Simulation summary

DFT (r2SCAN) run on strontium magnesium rhenium oxide (Sr4MgRe2O12) (space group R-3m) finished: V/N = 12.5 A^3/atom
DFT (r2SCAN) run on lithium magnesium hafnium nitride (Li2Mg5Hf10N16) (space group R-3m), wavelength: 633, thickness: 10 finished: lowest principal plasma energy = 0.21 eV, ωp,mid/ωp,max (principal values) = 1, transparency bandwidth above the lowest plasmon energy = 0.00 eV, reflectance at 633 nm = 44 %, plasmonic quality factor −ε1/ε2 at 633 nm = 0.97, color coordinate L* = 62